First-principles data

1. MnNaKCl<sub>6</sub> in P312: DFT (PBEsol) elastic stiffness c44 6.38 GPa, maximum local spin moment 2.766 Bohr magnetons, polycrystalline Poisson's ratio ν (Hill average) 0.340, polycrystalline longitudinal elastic wave velocity v<sub>l</sub> 2.924 km/s, isotropic aggregate V<sub>S</sub> 1.439 km/s, Debye temperature Θ<sub>D</sub> from the average sound velocity 158.7 K
2. AgBGeS<sub>4</sub> in I-4: PET-MAD-S 1.6 (machine-learned potential) elastic stiffness c44 32.32 GPa, polycrystalline Poisson's ratio ν (Hill average) 0.297, polycrystalline longitudinal elastic wave velocity v<sub>l</sub> 4.820 km/s, isotropic aggregate V<sub>S</sub> 2.588 km/s, Debye temperature Θ<sub>D</sub> from the average sound velocity 316.6 K